Relaxed structures from a DFT study of Hf on Cd's site in Mg3CdTe4 (P-43m)

They can include metastable forms and reference structures, such as a clean host or a free molecule. Learned potentials proposed many of the starting structures, and made any amorphous part.

A periodic cell (Cd11HfMg36Te48, charge +1, atomic moments summing to 0.6 μB), relaxed in r2SCAN+rVV10 with forces of up to 0.10 eV/Å left:
96
Lattice="6.4584 12.9167 6.4584 6.4584 6.4584 -12.9167 -6.4584 12.9167 -6.4584" pbc="T T T"
Te 1.59 21.005 -17.769
Mg 0.038 16.111 -16.102
Mg 3.252 19.343 -16.12
Te 4.816 14.561 -14.557
Te 1.631 17.749 -14.537
Te 4.822 27.468 -14.55
Hf 6.458 6.458 -12.915
Mg 3.195 9.719 -12.888
Cd 0.001 12.922 -12.91
Mg 3.234 16.145 -12.905
Mg -3.224 16.152 -12.917
Cd -0.001 19.379 -12.886
Mg 3.226 22.599 -12.911
Te 4.825 11.288 -11.288
Te 1.636 14.55 -11.279
Te 8.098 14.558 -11.276
Te -1.641 17.736 -11.273
Te 4.824 17.744 -11.279
Te 1.638 21.012 -11.274
Te 4.822 24.194 -11.284
Mg 3.207 6.489 -9.662
Mg 0.002 9.692 -9.687
Mg -3.207 12.946 -9.713
Mg 3.23 12.92 -9.684
Mg 9.683 12.918 -9.689
Mg 0.004 16.147 -9.687
Mg 6.453 16.146 -9.69
Mg 3.223 19.368 -9.683
Mg 6.45 22.6 -9.688
Mg 3.228 25.823 -9.691
Mg 6.421 9.725 -9.645
Te 4.825 8.087 -8.082
Te 1.641 11.276 -8.097
Te 8.098 11.284 -8.09
Te -1.634 14.543 -8.09
Te 4.825 14.554 -8.096
Te 1.629 17.738 -8.089
Te 8.087 17.751 -8.09
Te 4.815 21.012 -8.098
Te 1.634 24.193 -8.1
Te 8.089 24.198 -8.098
Te 4.816 27.465 -8.096
Cd 0.005 6.469 -6.463
Cd 0.026 12.92 -6.46
Cd 6.454 12.922 -6.459
Mg 3.227 16.143 -6.463
Mg 9.651 16.119 -6.488
Mg -3.197 16.176 -6.487
Cd -0.005 19.376 -6.464
Cd 6.432 19.377 -6.46
Mg 3.221 22.601 -6.465
Mg -3.193 9.66 -6.43
Mg 3.227 9.692 -6.448
Te 11.326 17.745 -4.853
Te 1.634 8.092 -4.821
Te -1.628 11.292 -4.831
Te 4.828 11.282 -4.827
Te 1.64 14.554 -4.822
Te 8.098 14.552 -4.819
Te -1.637 17.74 -4.818
Te 4.817 17.737 -4.826
Te 1.636 21.007 -4.822
Te 8.089 21.002 -4.829
Te 4.813 24.194 -4.822
Mg 0.034 3.266 -3.273
Mg -0.039 22.572 -3.275
Mg -3.225 6.459 -3.228
Mg 3.229 6.461 -3.227
Mg 0.003 9.688 -3.228
Mg 6.453 9.685 -3.23
Mg 3.231 12.911 -3.236
Mg 0.003 16.14 -3.233
Mg 6.451 16.146 -3.237
Mg 3.224 19.365 -3.232
Te 1.628 4.829 -1.63
Te 4.819 8.095 -1.635
Te 1.633 11.286 -1.639
Te -1.643 14.553 -1.641
Te 4.817 14.556 -1.645
Te 1.632 17.735 -1.638
Te 8.097 17.738 -1.645
Te 4.819 21.012 -1.647
Te 1.591 24.204 -1.605
Cd -0.001 6.484 0
Mg 3.22 9.685 -0.01
Cd -0.001 12.911 0
Cd 6.456 12.919 -0.031
Mg 3.228 16.143 -0.009
Cd -0.002 19.359 -0.003
Te 4.823 11.291 1.619
Te 8.09 14.544 1.623
Te 1.64 14.555 1.639
Te 4.821 17.744 1.625
Te 1.634 21.005 1.63
Mg 3.205 12.887 3.201
Te 4.866 14.545 4.855

A periodic cell (Cd5HfMg18Te24, charge +2), relaxed in HSE06:
48
Lattice="6.4584 -6.4584 6.4584 6.4584 -6.4584 -6.4584 6.4584 12.9167 0" pbc="T T T"
Te 8.048 -4.864 -4.871
Te 11.326 4.866 -4.877
Te 11.28 -1.652 -4.812
Te 8.093 1.654 -4.808
Mg 9.751 -6.508 -3.181
Mg 6.405 -3.16 -3.183
Mg 9.689 0.001 -3.25
Mg 12.969 3.164 -3.186
Mg 9.626 6.507 -3.185
Te 8.117 -1.643 -1.65
Te 11.261 1.645 -1.651
Te 4.825 -4.823 -1.643
Te 11.267 -4.801 -1.642
Te 14.522 -1.617 -1.617
Te 4.849 1.614 -1.617
Te 8.107 4.801 -1.647
Te 14.548 4.824 -1.644
Mg 16.079 -3.285 -0.072
Mg 3.292 3.281 -0.07
Hf 12.906 -12.907 0.003
Cd 6.458 -6.457 0.002
Cd 12.911 -6.403 0.001
Mg 9.695 -3.215 0.008
Cd 6.511 -0.006 0
Cd 12.864 0.006 0.002
Mg 9.677 3.215 0.004
Cd 6.464 6.401 -0.004
Mg 9.637 -9.635 0.062
Mg 9.735 9.636 0.059
Te 11.277 -8.069 1.631
Te 8.085 -4.826 1.622
Te 4.834 -1.636 1.629
Te 11.272 -1.631 1.645
Te 8.1 1.634 1.645
Te 14.535 1.639 1.633
Te 11.285 4.828 1.618
Te 8.093 8.074 1.625
Mg 9.728 -6.384 3.196
Mg 6.535 -3.172 3.192
Mg 12.902 -3.222 3.224
Mg 9.683 -0.002 3.23
Mg 6.466 3.221 3.223
Mg 12.829 3.171 3.19
Mg 9.637 6.383 3.189
Te 4.868 -4.866 4.866
Te 8.079 -1.611 4.853
Te 11.291 1.607 4.851
Te 14.491 4.871 4.875

A periodic cell (Cd5HfMg18Te24, charge +1, net moment 1 μB), relaxed in HSE06 with forces of up to 0.11 eV/Å left:
48
Lattice="6.4584 -6.4584 6.4584 6.4584 -6.4584 -6.4584 6.4584 12.9167 0" pbc="T T T"
Te 8.076 -4.846 -4.808
Te 11.275 -1.648 -4.816
Te 8.097 1.648 -4.815
Te 11.292 4.848 -4.809
Mg 9.733 -6.49 -3.197
Mg 6.428 -3.185 -3.202
Mg 9.687 0.001 -3.239
Mg 12.942 3.187 -3.203
Mg 9.639 6.493 -3.196
Te 4.819 -4.817 -1.634
Te 11.278 -4.816 -1.63
Te 8.101 -1.634 -1.64
Te 14.537 -1.628 -1.626
Te 4.836 1.628 -1.624
Te 11.274 1.633 -1.639
Te 8.095 4.814 -1.633
Te 14.553 4.819 -1.637
Hf 12.913 -12.914 0
Mg 9.663 -9.663 0.031
Cd 6.458 -6.459 -0.003
Cd 12.921 -6.427 0.002
Mg 16.117 -3.25 -0.031
Mg 9.69 -3.22 0.002
Cd 6.488 0.001 -0.001
Cd 12.888 -0.003 0
Mg 3.254 3.25 -0.031
Mg 9.683 3.219 0.001
Cd 6.453 6.423 0
Mg 9.706 9.667 0.028
Te 11.284 -8.08 1.623
Te 8.088 -4.823 1.622
Te 4.833 -1.633 1.624
Te 11.274 -1.63 1.643
Te 8.098 1.632 1.643
Te 14.537 1.636 1.627
Te 11.282 4.825 1.621
Te 8.085 8.083 1.62
Mg 9.719 -6.414 3.2
Mg 6.498 -3.193 3.203
Mg 12.909 -3.221 3.228
Mg 9.685 0 3.236
Mg 6.461 3.221 3.229
Mg 12.868 3.195 3.204
Mg 9.649 6.417 3.197
Te 8.073 -8.071 4.807
Te 8.085 -1.624 4.842
Te 11.286 1.622 4.844
Te 11.292 8.076 4.807

A periodic cell (Cd5HfMg18Te24, net moment 2 μB), relaxed in HSE06:
48
Lattice="6.4584 -6.4584 6.4584 6.4584 -6.4584 -6.4584 6.4584 12.9167 0" pbc="T T T"
Te 8.103 -4.816 -4.818
Te 11.285 -1.63 -4.82
Te 8.087 1.631 -4.818
Te 11.265 4.819 -4.819
Mg 9.699 -6.459 -3.214
Mg 6.461 -3.214 -3.221
Mg 12.912 -3.233 -3.229
Mg 9.688 0.001 -3.23
Mg 12.908 3.217 -3.221
Mg 9.672 6.462 -3.214
Te 11.269 -11.269 -1.639
Te 4.832 -4.826 -1.639
Te 11.282 -4.822 -1.623
Te 8.095 -1.627 -1.63
Te 14.548 -1.639 -1.639
Te 4.823 1.64 -1.637
Te 11.278 1.627 -1.627
Te 8.089 4.82 -1.627
Te 14.541 4.826 -1.641
Te 8.102 11.269 -1.643
Cd 6.458 -6.459 0
Cd 12.918 -6.46 0.002
Mg 3.246 -3.243 0.004
Mg 9.682 -3.229 0.003
Mg 16.129 -3.243 -0.003
Cd 6.459 0.009 -0.004
Cd 12.916 -0.01 -0.002
Mg 3.241 3.243 -0.003
Mg 9.689 3.23 0.003
Mg 16.126 3.244 0.005
Cd 6.456 6.458 0
Te 11.283 -8.093 1.631
Te 8.087 -4.825 1.635
Te 4.823 -1.625 1.63
Te 11.28 -1.635 1.635
Te 8.091 1.637 1.634
Te 14.547 1.628 1.631
Te 11.281 4.829 1.634
Te 8.088 8.096 1.63
Mg 9.696 -6.455 3.219
Mg 6.457 -3.214 3.22
Mg 12.915 -3.226 3.228
Mg 9.684 0 3.226
Mg 12.908 3.217 3.219
Mg 9.673 6.459 3.22
Te 8.093 -1.631 4.825
Te 11.277 1.63 4.826
Hf 6.458 -6.46 6.456

A periodic cell (Cd5HfMg18Te24, charge -1, net moment 1 μB), relaxed in HSE06:
48
Lattice="6.4584 -6.4584 6.4584 6.4584 -6.4584 -6.4584 6.4584 12.9167 0" pbc="T T T"
Te 11.503 5.049 -5.073
Te 8.156 1.724 -4.84
Te 8.111 -4.898 -4.597
Mg 9.746 -0.024 -3.353
Mg 12.914 3.298 -3.367
Mg 9.791 6.456 -3.341
Mg 9.84 -6.609 -3.179
Mg 6.391 -3.09 -3.23
Mg 6.498 3.264 -3.231
Te 4.827 -4.807 -1.673
Te 11.323 -4.812 -1.666
Te 14.492 -1.685 -1.66
Te 8.122 -1.564 -1.679
Te 11.303 1.676 -1.745
Te 14.547 4.773 -1.65
Te 8.165 4.891 -1.696
Te 4.977 1.638 -1.59
Te 17.508 1.631 -1.602
Te 8.149 11.098 -1.527
Mg 2.719 2.815 -0.42
Cd 6.477 -6.442 -0.077
Mg 9.737 -3.171 -0.099
Cd 12.909 0.045 -0.067
Mg 9.714 3.246 -0.069
Mg 16.223 -3.141 -0.009
Cd 6.378 6.336 0.007
Cd 12.847 -6.411 0.127
Cd 6.438 -0.111 0.103
Mg 9.678 -9.535 0.153
Mg 3.358 -3.307 0.157
Te 8.129 -4.775 1.453
Te 4.658 4.666 1.467
Te 11.298 -1.595 1.615
Te 14.547 1.63 1.621
Te 8.119 1.68 1.572
Te 11.326 4.829 1.616
Te 8.049 8.013 1.608
Te 11.148 -7.893 1.804
Te 5.013 -1.836 1.811
Mg 6.389 3.253 3.104
Mg 9.702 0.077 3.189
Mg 12.921 3.195 3.233
Mg 9.602 6.363 3.183
Mg 9.189 -6.004 3.713
Mg 6.941 -3.692 3.748
Te 8.075 -1.399 4.835
Te 11.299 1.644 4.832
Hf 6.82 -6.004 6.063

A periodic cell (Cd5HfMg18Te24, charge -2, net moment 2 μB), relaxed in HSE06:
48
Lattice="6.4584 -6.4584 6.4584 6.4584 -6.4584 -6.4584 6.4584 12.9167 0" pbc="T T T"
Te 11.507 5.052 -5.078
Te 8.168 1.723 -4.86
Te 8.082 -4.84 -4.551
Mg 9.754 -0.021 -3.359
Mg 12.913 3.317 -3.367
Mg 9.809 6.474 -3.35
Mg 9.807 -6.569 -3.214
Mg 6.377 -3.092 -3.211
Mg 6.53 3.283 -3.249
Te 11.337 -4.828 -1.662
Te 14.49 -1.688 -1.671
Te 8.121 -1.538 -1.678
Te 11.305 1.683 -1.742
Te 14.552 4.782 -1.651
Te 8.185 4.906 -1.697
Te 4.82 -4.811 -1.64
Te 5.015 1.671 -1.627
Te 17.477 1.654 -1.586
Te 8.158 11.029 -1.567
Mg 2.655 2.668 -0.46
Cd 6.503 -6.431 -0.068
Mg 9.734 -3.171 -0.123
Cd 12.918 0.042 -0.073
Mg 9.727 3.263 -0.057
Mg 16.233 -3.13 -0.017
Cd 6.385 6.344 0.019
Mg 9.686 -9.55 0.145
Cd 12.86 -6.456 0.12
Cd 6.413 -0.081 0.086
Mg 3.351 -3.283 0.164
Te 8.151 -4.763 1.447
Te 4.67 4.67 1.466
Te 11.296 -1.592 1.604
Te 14.533 1.627 1.623
Te 8.125 1.685 1.569
Te 11.326 4.848 1.63
Te 8.049 8.02 1.619
Te 11.14 -7.894 1.811
Te 5.007 -1.801 1.803
Mg 6.383 3.247 3.102
Mg 9.673 0.053 3.198
Mg 12.906 3.184 3.238
Mg 9.621 6.406 3.22
Mg 9.132 -5.975 3.797
Mg 6.921 -3.787 3.789
Te 8.08 -1.448 4.838
Te 11.281 1.622 4.828
Hf 6.9 -6.024 6.02

A periodic cell (Cd5HfMg18Te24, charge -4), relaxed in HSE06:
48
Lattice="6.4584 -6.4584 6.4584 6.4584 -6.4584 -6.4584 6.4584 12.9167 0" pbc="T T T"
Te 11.213 5.081 -5.011
Te 7.639 -4.552 -4.351
Mg 9.425 -6.711 -3.976
Mg 13.566 4.073 -4.013
Mg 9.802 -0.034 -3.273
Mg 6.621 3.248 -3.319
Mg 12.862 -3.272 -3.238
Mg 9.767 6.648 -3.202
Mg 6.059 -2.859 -2.913
Te 11.205 -4.971 -1.818
Te 11.376 1.732 -1.825
Te 14.549 -1.676 -1.681
Te 8.158 4.899 -1.685
Te 8.192 -8.008 -1.591
Te 8.173 -1.583 -1.58
Te 5.183 1.647 -1.628
Te 17.881 1.436 -1.398
Te 11.031 8.319 -1.36
Cd 12.822 0.017 -0.167
Mg 2.809 2.312 -0.169
Cd 6.47 -6.305 -0.114
Mg 9.743 -3.363 -0.086
Mg 9.735 3.169 -0.141
Mg 9.788 -9.658 0.021
Cd 12.769 -6.529 -0.027
Mg 16.197 -3.209 -0.023
Hf 0.815 -0.052 0.124
Cd 6.466 6.332 0.147
Cd 6.552 -0.041 0.174
Mg 2.936 -2.402 0.412
Te 14.608 -4.883 1.533
Te 14.511 1.586 1.519
Te 11.207 4.891 1.509
Te 8.209 -4.896 1.645
Te 11.302 -1.68 1.583
Te 4.726 4.618 1.551
Te 8.139 8.058 1.637
Te 8.237 1.666 1.709
Te 11.039 -7.867 1.754
Te 5.253 -1.809 1.911
Mg 12.649 3.037 2.962
Mg 9.669 -0.139 3.3
Mg 9.739 6.524 3.295
Mg 6.783 -3.541 3.603
Mg 9.165 -6.036 4.131
Te 14.301 4.464 4.571
Te 11.286 1.515 4.854
Te 8.222 -1.685 5.063

A periodic cell (Cd5HfMg18Te24, charge -3, net moment 1 μB), relaxed in HSE06:
48
Lattice="6.4584 -6.4584 6.4584 6.4584 -6.4584 -6.4584 6.4584 12.9167 0" pbc="T T T"
Te 11.24 5.085 -5.024
Te 8.155 1.583 -4.904
Te 7.819 -4.56 -4.383
Mg 13.485 3.959 -3.907
Mg 9.361 -6.81 -3.749
Mg 12.84 -3.276 -3.252
Mg 9.827 -0.022 -3.281
Mg 6.619 3.26 -3.312
Mg 9.767 6.618 -3.188
Mg 6.131 -2.919 -2.943
Te 11.197 -4.982 -1.797
Te 11.401 1.758 -1.84
Te 14.535 -1.686 -1.678
Te 8.172 4.883 -1.671
Te 8.198 -1.586 -1.601
Te 5.14 1.675 -1.631
Te 8.138 -8.076 -1.51
Te 11.473 -11.437 -1.421
Te 11.065 8.296 -1.382
Mg 2.76 2.476 -0.29
Cd 12.834 0.034 -0.174
Cd 6.438 -6.321 -0.054
Mg 9.765 -3.34 -0.079
Mg 9.762 3.173 -0.129
Cd 12.758 -6.491 0.022
Mg 16.184 -3.213 -0.023
Mg 9.818 -9.674 0.07
Hf 0.785 -0.062 0.12
Cd 6.626 0.025 0.098
Cd 6.449 6.309 0.122
Mg 2.871 -2.62 0.452
Te 14.537 1.566 1.531
Te 4.706 4.618 1.531
Te 8.174 -4.839 1.646
Te 11.322 -1.664 1.58
Te 11.224 4.872 1.559
Te 8.245 1.683 1.707
Te 8.122 8 1.68
Te 11.061 -7.881 1.795
Te 5.16 -1.694 1.767
Mg 12.696 3.021 2.988
Mg 9.697 -0.119 3.277
Mg 9.76 6.493 3.341
Mg 6.641 -3.39 3.441
Mg 9.17 -6.022 4.035
Te 14.369 4.468 4.584
Te 11.293 1.525 4.864
Te 8.135 -1.641 4.972

A periodic cell (Cd5HfMg18Te24, charge -1, net moment 3 μB), relaxed in HSE06:
48
Lattice="6.4584 -6.4584 6.4584 6.4584 -6.4584 -6.4584 6.4584 12.9167 0" pbc="T T T"
Te 11.531 5.087 -5.105
Te 8.169 1.713 -4.85
Te 8.116 -4.812 -4.599
Mg 12.892 3.336 -3.368
Mg 9.811 6.457 -3.351
Mg 9.734 -0.017 -3.321
Mg 9.778 -6.549 -3.183
Mg 6.395 -3.13 -3.184
Te 14.494 -1.686 -1.66
Te 8.121 -1.574 -1.651
Te 11.299 1.688 -1.736
Te 8.174 4.878 -1.704
Te 11.316 -4.835 -1.628
Te 4.945 1.652 -1.624
Te 17.499 1.674 -1.617
Te 14.532 4.797 -1.64
Te 11.283 8.089 -1.63
Te 8.152 11.058 -1.611
Mg 2.967 2.957 -0.172
Mg 9.715 -3.197 -0.054
Cd 12.912 0.042 -0.075
Cd 6.478 -6.453 -0.027
Mg 16.242 -3.117 -0.003
Mg 9.71 3.247 -0.047
Cd 6.419 6.372 -0.023
Mg 9.649 -9.576 0.126
Cd 12.895 -6.443 0.101
Mg 3.312 -3.301 0.13
Cd 6.44 -0.064 0.07
Te 4.717 4.709 1.496
Te 8.122 -4.798 1.55
Te 11.292 -1.597 1.611
Te 14.531 1.613 1.63
Te 8.11 1.667 1.597
Te 11.297 4.834 1.64
Te 8.032 8.038 1.621
Te 11.179 -7.939 1.774
Te 4.957 -1.763 1.764
Mg 6.393 3.226 3.148
Mg 12.965 -3.19 3.205
Mg 9.662 0.019 3.212
Mg 12.882 3.163 3.227
Mg 9.604 6.412 3.213
Mg 9.418 -6.255 3.535
Mg 6.639 -3.518 3.525
Te 8.072 -1.543 4.85
Te 11.257 1.612 4.833
Hf 6.875 -6.041 6.036

A periodic cell (Cd5HfMg18Te24, charge +2), relaxed in DD-RSH-CAM with forces of up to 0.11 eV/Å left:
48
Lattice="6.4584 -6.4584 6.4584 6.4584 -6.4584 -6.4584 6.4584 12.9167 0" pbc="T T T"
Te 8.051 -4.859 -4.865
Te 11.322 4.862 -4.87
Te 11.273 -1.656 -4.808
Te 8.099 1.657 -4.804
Mg 9.751 -6.508 -3.183
Mg 6.403 -3.161 -3.182
Mg 9.689 0.001 -3.247
Mg 12.97 3.165 -3.185
Mg 9.626 6.508 -3.187
Te 8.12 -1.649 -1.655
Te 11.258 1.651 -1.655
Te 8.113 4.798 -1.653
Te 8.095 -8.095 -1.647
Te 4.82 -4.821 -1.646
Te 11.262 -4.798 -1.648
Te 14.527 -1.62 -1.623
Te 4.844 1.617 -1.623
Mg 16.079 -3.284 -0.072
Mg 3.292 3.28 -0.07
Hf 12.906 -12.907 0.004
Cd 6.459 -6.457 0.003
Cd 12.912 -6.403 0
Mg 9.695 -3.216 0.008
Cd 6.512 -0.005 -0.001
Cd 12.864 0.006 0.001
Mg 9.678 3.216 0.005
Cd 6.464 6.4 -0.005
Mg 9.637 -9.635 0.062
Mg 9.735 9.636 0.059
Te 11.275 -8.074 1.634
Te 8.089 -4.821 1.628
Te 4.832 -1.64 1.631
Te 8.106 1.637 1.65
Te 14.538 1.643 1.636
Te 11.281 4.824 1.624
Te 8.095 8.079 1.628
Te 11.265 -1.634 1.65
Mg 9.728 -6.384 3.195
Mg 6.533 -3.173 3.192
Mg 12.902 -3.222 3.224
Mg 9.683 -0.001 3.233
Mg 6.466 3.221 3.223
Mg 12.831 3.172 3.19
Mg 9.637 6.384 3.188
Te 8.082 -1.618 4.849
Te 11.288 1.613 4.846
Te 4.863 -4.864 4.863
Te 14.496 4.869 4.872

A periodic cell (Cd5HfMg18Te24, charge +1, net moment 1 μB), relaxed in DD-RSH-CAM with forces of up to 0.11 eV/Å left:
48
Lattice="6.4584 -6.4584 6.4584 6.4584 -6.4584 -6.4584 6.4584 12.9167 0" pbc="T T T"
Te 8.08 -4.845 -4.805
Te 11.271 -1.653 -4.813
Te 8.101 1.653 -4.813
Te 11.289 4.847 -4.805
Mg 9.733 -6.489 -3.196
Mg 6.428 -3.186 -3.202
Mg 9.687 0.001 -3.239
Mg 12.941 3.188 -3.204
Mg 9.639 6.492 -3.196
Te 4.814 -4.812 -1.638
Te 11.275 -4.812 -1.634
Te 8.105 -1.639 -1.645
Te 14.541 -1.633 -1.63
Te 4.833 1.632 -1.628
Te 11.27 1.638 -1.643
Te 8.098 4.81 -1.637
Te 14.558 4.813 -1.641
Hf 12.913 -12.914 0
Mg 9.664 -9.664 0.031
Cd 6.458 -6.459 -0.004
Cd 12.922 -6.427 0.002
Mg 9.69 -3.22 0.002
Mg 16.118 -3.249 -0.03
Cd 6.489 0.001 -0.001
Cd 12.888 -0.004 0
Mg 3.253 3.249 -0.03
Mg 9.683 3.219 0.001
Cd 6.453 6.423 0
Mg 9.705 9.668 0.028
Te 11.28 -8.084 1.628
Te 8.092 -4.819 1.626
Te 4.828 -1.638 1.629
Te 11.27 -1.635 1.646
Te 8.101 1.636 1.646
Te 14.541 1.641 1.631
Te 11.278 4.821 1.625
Te 8.089 8.087 1.625
Mg 9.72 -6.414 3.2
Mg 6.498 -3.194 3.204
Mg 12.91 -3.221 3.227
Mg 9.685 0.001 3.236
Mg 6.46 3.221 3.228
Mg 12.869 3.196 3.206
Mg 9.649 6.417 3.196
Te 8.078 -8.073 4.803
Te 8.09 -1.629 4.837
Te 11.281 1.627 4.839
Te 11.287 8.077 4.803

A periodic cell (Cd5HfMg18Te24, net moment 2 μB), relaxed in DD-RSH-CAM:
48
Lattice="6.4584 -6.4584 6.4584 6.4584 -6.4584 -6.4584 6.4584 12.9167 0" pbc="T T T"
Te 8.106 -4.811 -4.812
Te 11.278 -1.633 -4.815
Te 8.094 1.634 -4.814
Te 11.262 4.814 -4.813
Mg 9.699 -6.46 -3.215
Mg 6.459 -3.215 -3.221
Mg 12.911 -3.233 -3.229
Mg 9.688 0.001 -3.228
Mg 12.91 3.218 -3.221
Mg 9.672 6.463 -3.216
Te 4.827 -4.824 -1.642
Te 11.277 -4.819 -1.629
Te 1.649 -1.65 -1.646
Te 8.098 -1.633 -1.634
Te 14.554 -1.642 -1.645
Te 4.818 1.642 -1.643
Te 11.276 1.634 -1.631
Te 17.723 1.65 -1.643
Te 8.095 4.817 -1.633
Te 14.546 4.824 -1.644
Cd 6.458 -6.459 0.001
Cd 12.919 -6.46 0.001
Mg 3.246 -3.243 0.004
Mg 9.682 -3.23 0.004
Mg 16.129 -3.242 -0.003
Cd 6.459 0.009 -0.005
Cd 12.916 -0.01 -0.003
Mg 3.241 3.242 -0.003
Mg 9.689 3.231 0.003
Mg 16.126 3.244 0.005
Cd 6.456 6.458 -0.002
Te 11.28 -8.097 1.634
Te 8.09 -4.82 1.641
Te 4.82 -1.629 1.633
Te 11.273 -1.639 1.639
Te 8.097 1.641 1.639
Te 14.55 1.633 1.634
Te 11.277 4.825 1.64
Te 8.09 8.1 1.633
Mg 9.696 -6.455 3.218
Mg 6.455 -3.215 3.22
Mg 12.915 -3.226 3.228
Mg 9.684 0.001 3.228
Mg 12.91 3.218 3.219
Mg 9.673 6.46 3.218
Te 8.096 -1.637 4.82
Te 11.274 1.637 4.822
Hf 6.458 -6.46 6.456

A periodic cell (Cd5HfMg18Te24, charge -1, net moment 1 μB), relaxed in DD-RSH-CAM:
48
Lattice="6.4584 -6.4584 6.4584 6.4584 -6.4584 -6.4584 6.4584 12.9167 0" pbc="T T T"
Te 11.497 5.047 -5.067
Te 8.159 1.722 -4.842
Te 8.111 -4.888 -4.599
Mg 9.748 -0.022 -3.351
Mg 12.912 3.3 -3.367
Mg 9.789 6.453 -3.34
Mg 9.835 -6.606 -3.184
Mg 6.391 -3.096 -3.226
Mg 6.502 3.265 -3.236
Te 4.818 -4.805 -1.672
Te 11.323 -4.813 -1.668
Te 14.499 -1.689 -1.661
Te 8.123 -1.564 -1.682
Te 11.302 1.68 -1.743
Te 14.553 4.768 -1.655
Te 8.164 4.884 -1.694
Te 4.973 1.649 -1.597
Te 17.504 1.63 -1.605
Te 8.151 11.097 -1.535
Mg 2.726 2.82 -0.413
Cd 6.476 -6.445 -0.076
Mg 9.736 -3.171 -0.099
Cd 12.91 0.041 -0.067
Mg 9.712 3.245 -0.068
Mg 16.225 -3.138 -0.005
Cd 6.378 6.341 0.004
Cd 12.852 -6.413 0.123
Cd 6.433 -0.106 0.099
Mg 9.678 -9.54 0.151
Mg 3.356 -3.299 0.157
Te 8.133 -4.775 1.46
Te 4.664 4.673 1.47
Te 11.297 -1.601 1.615
Te 14.551 1.634 1.626
Te 8.116 1.681 1.575
Te 11.319 4.825 1.617
Te 8.054 8.024 1.609
Te 11.155 -7.911 1.799
Te 5.006 -1.832 1.815
Mg 6.388 3.255 3.105
Mg 9.706 0.08 3.187
Mg 12.92 3.197 3.232
Mg 9.599 6.363 3.18
Mg 9.195 -6.006 3.713
Mg 6.942 -3.694 3.751
Te 8.084 -1.403 4.829
Te 11.296 1.651 4.832
Hf 6.809 -6.027 6.078

A periodic cell (Cd5HfMg18Te24, charge -2, net moment 2 μB), relaxed in DD-RSH-CAM:
48
Lattice="6.4584 -6.4584 6.4584 6.4584 -6.4584 -6.4584 6.4584 12.9167 0" pbc="T T T"
Te 11.506 5.049 -5.074
Te 8.17 1.719 -4.863
Te 8.084 -4.838 -4.553
Mg 9.755 -0.018 -3.354
Mg 12.91 3.32 -3.366
Mg 9.81 6.468 -3.351
Mg 6.533 3.282 -3.257
Mg 9.802 -6.563 -3.214
Mg 6.382 -3.097 -3.213
Te 11.339 -4.824 -1.662
Te 14.503 -1.695 -1.671
Te 8.125 -1.542 -1.678
Te 11.304 1.69 -1.737
Te 14.555 4.777 -1.652
Te 8.181 4.901 -1.698
Te 4.812 -4.806 -1.645
Te 17.477 1.649 -1.59
Te 5.012 1.683 -1.636
Te 8.152 11.026 -1.577
Mg 2.652 2.665 -0.459
Cd 6.501 -6.431 -0.063
Mg 9.735 -3.173 -0.119
Cd 12.92 0.037 -0.075
Mg 9.722 3.263 -0.057
Mg 16.238 -3.127 -0.009
Cd 6.385 6.35 0.015
Mg 9.693 -9.556 0.139
Cd 12.865 -6.462 0.114
Cd 6.411 -0.075 0.08
Mg 3.344 -3.275 0.16
Te 8.155 -4.76 1.458
Te 4.679 4.683 1.477
Te 11.298 -1.597 1.603
Te 14.54 1.628 1.625
Te 8.126 1.688 1.577
Te 11.316 4.842 1.629
Te 8.049 8.03 1.62
Te 11.147 -7.912 1.806
Te 4.991 -1.789 1.799
Mg 6.385 3.252 3.106
Mg 9.679 0.053 3.195
Mg 12.902 3.183 3.234
Mg 9.62 6.408 3.217
Mg 9.131 -5.974 3.806
Mg 6.921 -3.789 3.798
Te 8.091 -1.451 4.828
Te 11.275 1.63 4.827
Hf 6.886 -6.037 6.038

A periodic cell (Cd5HfMg18Te24, charge -4), relaxed in DD-RSH-CAM:
48
Lattice="6.4584 -6.4584 6.4584 6.4584 -6.4584 -6.4584 6.4584 12.9167 0" pbc="T T T"
Te 11.211 5.077 -5.007
Te 7.644 -4.558 -4.357
Mg 9.425 -6.713 -3.973
Mg 13.565 4.072 -4.011
Mg 9.797 -0.034 -3.274
Mg 6.62 3.25 -3.321
Mg 12.865 -3.273 -3.239
Mg 9.765 6.647 -3.204
Mg 6.065 -2.868 -2.921
Te 11.207 -4.963 -1.815
Te 11.364 1.729 -1.822
Te 14.553 -1.68 -1.685
Te 8.16 4.894 -1.689
Te 8.197 -8.014 -1.593
Te 8.172 -1.585 -1.582
Te 5.18 1.654 -1.634
Te 17.876 1.439 -1.4
Te 11.033 8.319 -1.368
Cd 12.826 0.016 -0.166
Mg 2.811 2.316 -0.171
Cd 6.471 -6.308 -0.111
Mg 9.741 -3.36 -0.085
Mg 9.734 3.171 -0.139
Mg 9.786 -9.66 0.022
Cd 12.773 -6.531 -0.026
Mg 16.198 -3.207 -0.024
Hf 0.8 -0.052 0.123
Cd 6.467 6.337 0.142
Cd 6.548 -0.04 0.173
Mg 2.935 -2.407 0.413
Te 14.612 -4.876 1.535
Te 14.511 1.592 1.525
Te 11.205 4.885 1.514
Te 8.211 -4.888 1.65
Te 11.3 -1.683 1.586
Te 4.729 4.621 1.559
Te 8.143 8.06 1.645
Te 8.24 1.668 1.709
Te 11.04 -7.878 1.755
Te 5.246 -1.813 1.915
Mg 12.656 3.043 2.97
Mg 9.67 -0.138 3.298
Mg 9.741 6.522 3.296
Mg 6.777 -3.54 3.602
Mg 9.167 -6.034 4.127
Te 14.303 4.471 4.576
Te 11.281 1.521 4.848
Te 8.226 -1.688 5.052
